Simulation summary

| formula | symmetry | theory | theoretical band gap [eV] |
|---|---|---|---|
| Bi4Cl3ISe4 | Cm | DD-r2SCANH | 2.03 |
| Br4Ca | P-1 | hybrid DFT (HSE06) | 2.96 |